DFT results

According to HSE06 hybrid DFT, an O vacancy near the o-HfO2(100)/a-Al2O3 interface (o-HfO2, d = 2.1 Å from interface 2, 3 Hf neighbours) (remark: one site in one model; this method missed its lab check) has a vertical trap level above EV of orthorhombic HfO2 for charge +1 to 0 of 5.00 eV, an energy gained by relaxing the defect in charge state 0 from the geometry of charge state +1 of 1.05 eV, a vertical trap level above EV of orthorhombic HfO2 for charge 0 to +1 of 2.88 eV, an energy gained by relaxing the defect in charge state +1 from the geometry of charge state 0 of 1.07 eV and a configuration-coordinate difference ΔQ between the +1 and 0 charge states of 3.5 amu^½ Å.